When a vacant C site neighboring a vanadium-on-Si substitution in 4H-silicon carbide (4H polytype, charge -2, spin 1/2, on the hexagonal site of C and the quasi-cubic site of Si, about Cs symmetry, nucleus: V with 3 C at 2.12 to 2.26 Å and 3 Si at 2.49 to 2.59 Å, part of the defect and with the most spin) is calculated with PBEsol on HSE06 geometries (remark: not checked against measurements), the C$_Q$(⁵¹V) is 6.00 MHz.